DFT results

crystal & system & method & remark & isotropic ¹¹⁵In hyperfine coupling [MHz] & principal ¹¹⁵In hyperfine value (smallest in size) [MHz] & principal ¹¹⁵In hyperfine value (middle in size) [MHz] & principal ¹¹⁵In hyperfine value (largest in size) [MHz] \\
\hline
amorphous InGaZnO4 & In atom (neighbours O at 2.09, 2.09, 2.21 and 2.27 Å; nearest metal In at 3.10 Å; 1.9 Å from the defect) with the most spin in its sphere at an O vacancy (charge +1; the missing O was bonded to 2 In and 1 Zn; nearest metals In at 1.9 Å, In at 2.2 Å, Zn at 2.5 Å, Ga at 3.4 Å and Ga at 3.6 Å) & LAK on r2SCAN geometries & not checked against measurements; a learned potential made the glass; the isotropic part lacks core polarization; this form is never the stable one in HSE06 & 3534 & 3452 & 3462 & 3688 \\